the aqueous half-reaction [TeO2F(OH)3]²⁻ + 2 H⁺ + 2 e⁻ ⇌ [TeO2F(OH)]²⁻ + 2 H2O / ωB97M-V/C-PCM//B3LYP-D4 with no outer waters (remark: the same calculation in ωB97M-V/SMD missed its lab check) / standard reduction potential vs SHE 0.93 V
MoC (P-6m2), Os migration by the vacancy mechanism, on Mo's site, paired with a vacancy of Mo, rich limits set by the pure elements or spontaneous vacancies, ignoring other compounds / RPBE on r2SCAN geometries (remark: the same calculation in r2SCAN missed its lab check; diffusion in real samples may be far faster) / activation energy of diffusion with equilibrium vacancies (Mo-rich) 8.59 eV / activation energy of diffusion with equilibrium vacancies (C-rich) 8.23 eV
polar Pca2₁ phase of Hf0.5Zr0.5O2 with 6.25 cat.% Na and compensating vacancies on 4.69% of O sites, 0 GPa, Hf15Zr15Na2O61 quasirandom supercell, single configuration / hybrid DFT (HSE06) (remark: not checked against measurements) / mean optical permittivity 4.37
clean GaN(10-10), Cl atom (bonded to Si; Cl-Si 2.03 Å) of intact adsorbed Si2Cl6, surface concentration Γ = 1.01 nm⁻² / r2SCAN+rVV10 (remark: partly dissociated, with a bond stretched by over 18%; at best metastable, as a reacted form is lower) / height above the adsorbate-free surface's top heavy atom 4.9 Å
initially bare a-InGaZnO4 with 7.7 HCl adsorbed per nm², in-plane supercell area: 1.16 nm2 / r2SCAN+rVV10 (remark: a rebuilt layer, which a real surface needn't reach; one patch of a glass that a learned potential made) / mean Bader charge (added Cl bonded to 2 Zn) -0.61 e / mean Cl-Zn bond length (added Cl bonded to 2 Zn) 2.362 Å
monoclinic HfO2 (P21/c), interstitial Rh, charge 0, spin 1/2, about C1 symmetry, nucleus: O with 3 Hf at 2.10 to 2.14 Å and 1 Rh at 2.22 Å, 2.22 Å from the atom with the most spin / hybrid DFT (HSE06) (remark: this charge is never the stable one) / principal ¹⁷O hyperfine value (smallest in size) -41.0 MHz / principal ¹⁷O hyperfine value (middle in size) -41.4 MHz / principal ¹⁷O hyperfine value (largest in size) -69.4 MHz / core-polarization part of the isotropic ¹⁷O hyperfine coupling 6.88 MHz
(100) surface of rock salt (Fm-3m) AlN, water chemical potential of -1.5 eV referenced to the isolated H2O molecule at 0 K, most stable termination found / r2SCAN+rVV10 (remark: this method missed its lab check) / surface energy 0.93 J/m²
polar Pca2₁ phase of Hf0.75Zr0.25O2 with 6.25 cat.% Mg and compensating vacancies on 3.12% of O sites, 0 GPa, Hf23Zr7Mg2O62 quasirandom supercell, single configuration / DFT (r2SCAN) (remark: not checked against measurements) / lattice constant a 5.228 Å / lattice constant b 5.044 Å / lattice constant c 5.082 Å
ordered Ga0.5Al0.5Sb (P-4m2), H interstitial (H_i), ordered alloy, chemical potentials referenced to the elemental phases / rev-vdW-DF2 with HSE06 band edges (remark: a lower state may be missing; not checked against measurements) / formation energy with Fermi level in mid gap 1.04 eV / most stable charge with Fermi level in mid gap -1 e
pristine Nb(110), ordered monolayer of the amine C12H27N (R-NH2 → RNH2*, R = dodecyl), 3.72 molecules/nm², 2 per cell / optB88-vdW on rev-vdW-DF2 geometries (remark: this kind of calculation missed its lab check; such changes were mostly too negative; noisy by about 0.05 eV) / change in work function on coating -2.33 eV
one Sr atom on a free-standing 1H-MoSe2 sheet with an O impurity on one Se site of the upper surface, at the top of the penetration barrier / r2SCAN+rVV10 / shortest Sr-Se distance 2.68 Å / deformation energy of the sheet 6.35 eV
one Xe atom on free-standing monolayer h-BN with a triangular 16-atom hole (ten B and six N) whose 12 rim atoms are replaced by O, relaxed defect with distinct sides, one designated upper / rev-vdW-DF2 on r2SCAN+rVV10 geometries (remark: r2SCAN+rVV10 missed its lab check on the few such cases measured) / adsorption energy (in its physisorption well on the upper side, negative if bound) -0.140 eV
Al(CH3)2Cl* + CuCl* → Al(CH3)2Cl2* + Cu* on Al/Cu-terminated θ-CuAl2(101) / rev-vdW-DF2 (remark: this method puts whole depositions too far uphill) / reaction energy (each species adsorbed separately) 0.20 eV
alpha-Al2O3 (R-3c), C on Al's site next to a vacancy of O, net spin 0 μB at charge +1 and 1 μB at charge 0, in a metastable form at charge 0 / DD-r2SCAN + one-dimensional multiphonon theory with HSE06 coupling (remark: one charge is never the lowest (negative U); from an extrapolated curve; other routes probably dominate; depends on where the coupling is taken; such values missed their lab check badly, and real capture can be far faster) / direct multiphonon capture cross-section at 300 K (electron capture at charge +1) 3.2e-22 cm²
cubic diamond (carbon), S–Mg defect pair (S_C–Mg_C), charge +1, spin 1/2, about C3v symmetry, nucleus: S with 3 C at 1.75 Å and 1 Mg at 2.16 Å, part of the defect, 2.52 Å from the atom with the most spin / PBEsol on HSE06 geometries (remark: the isotropic part lacks core polarization) / isotropic ³³S hyperfine coupling a 246 MHz / axial ³³S hyperfine coupling b (A∥ = a + 2b) 13.7 MHz
gas-phase dissociation Ti(CH2Ph)Cl3 → Ti(CH2Ph)Cl2 + Cl / B2GP-PLYP-D3(BJ)//ωB97X-D3(BJ) (remark: not checked against measurements) / bond dissociation energy at 0 K 4.01 eV
the reaction HCOOH* → COOH* + H* on Ru(0001) precovered with 9.8 O per nm², 1.02 nm² cell / harmonic transition-state theory on optB88-vdW//rev-vdW-DF2 (remark: the same calculation in rev-vdW-DF2 missed its lab check on clean surfaces' barriers; the barrier may be too high, as the path starts above the reactants' lowest state; any barrier to entering the layer is left out) / log10 of the reaction probability per collision from the gas (300 °C, if the layer doesn't block it) -6.0
amorphous In-Ga-Zn-O (In:Ga:Zn = 5:1:6), In atom (bonded to 5 O; 3.80 Å from the defect) at interstitial H (charge -1; as H on metal; nearest metals Zn at 1.6 Å, In at 2.0 Å, Zn at 2.4 Å, Zn at 2.6 Å and Zn at 3.2 Å) / HSE06 on r2SCAN geometries (remark: such values missed their lab check, which had only other elements; a learned potential made the glass; usually not the lowest form at this charge; includes a lasting rearrangement of the glass) / quadrupole coupling C_Q of ¹¹⁵In -246 MHz
4H-silicon carbide, N–N defect pair (N_C–N_C), 4H polytype, charge 0, on the C site with 4 Si at 1.89 Å and the C site with 4 Si at 1.88 to 1.90 Å, atom: Si with 2 C at 1.84 Å, 1 N at 1.86 Å and 3 Si at 2.40 to 2.58 Å, 1.9 Å from the defect / HSE06 ΔSCF on r2SCAN geometries (remark: such values missed their lab check; the frozen core may make Si's shifts 10 to 20% too large) / core-level Si 2p binding-energy shift (relative to the same site in the perfect crystal) -0.36 eV / core-level Si 2p binding-energy shift (relative to the mean over Si's sites in the perfect crystal) -0.38 eV
2H-stacked MoTe2 (P63/mmc) in which arsenic substitutes for 1.56% of the tellurium atoms (impurity density 4.1×10²⁰ cm⁻³), layered bulk, neutral dopants in a periodic supercell, undoped r2SCAN+rVV10 lattice parameters, without SOC / TASK on r2SCAN+rVV10 geometries (remark: the same calculation in HSE06 missed its lab check) / theoretical change in the band gap (undoped host with as many holes in jellium) 0.002 eV
Si(111):H, band of the Ge-H stretch of GeH bonded to three Si (2 modes per cell) at the reacting site before the step H* + H* → H2(g) (at two neighbouring top atoms (Ge-H and Ge-H)), slab model with a cell area of 1.2 nm² / r2SCAN+rVV10 (remark: not checked against measurements) / infrared intensity (per cell, field normal to the surface) 49 km/mol
initially bare cubic TaN(100), after replacing 10.4 N per nm² by 2 O each, 0.77 nm² cell / rev-vdW-DF2//r2SCAN+rVV10 (remark: a rebuilt layer, which a real surface needn't reach; r2SCAN+rVV10's magnetism here may be an artefact; the slab may be too thin; the starting surface has a lower form) / work function 5.52 eV / change in work function from the unmodified surface 2.01 eV
am-Ga2O3, Ga atom (neighbours O at 1.95, 2.00, 2.09, 2.32 and 2.34 Å; H at 1.55 Å; nearest metal Ga at 3.07 Å; 1.55 Å from the defect) at interstitial H (charge -1; as H on metal; nearest metals Ga at 1.6 Å, Ga at 2.8 Å, Ga at 2.9 Å, Ga at 3.0 Å and Ga at 3.2 Å) / LAK on r2SCAN geometries (remark: such values missed their lab check; a learned potential made the glass; usually not the lowest form at this charge) / quadrupole coupling C_Q of ⁷¹Ga -37.5 MHz / field-gradient asymmetry η 0.49
an extra Ge atom in amorphous Ti35Al15N50, relaxed from the largest voids, mean over sites / PBEsol on r2SCAN geometries (remark: not checked against measurements; a learned potential made the glass) / solution energy (against bulk Ge) 1.20 eV